compound & functional & remark & maximum O-C bond length within the adsorbate [angstrom] & d_max(C-C) within the adsorbate [angstrom] & maximum C-F bond length within the adsorbate [angstrom] \\
\hline
BH₂OC(CF₃)(CHC(CF₃)(O))* on Rh(100) & rev-vdW-DF2 & a lower, chelated state may have been missed; some starts fell apart, so it may be short-lived & 1.41 & 1.55 & 1.36 \\